* silicon, oxygen-carbon pair (O_{i}–C_{Si}): HSE06 net spin moment (charge 0) 0 μB
* monoclinic hafnium oxide (P21/c), vacancy-niobium pair (VHf–NbHf): HSE06 (remark: Nb_Hf–v_Hf can rearrange into a lower defect) net spin moment (charge -3) 0 μB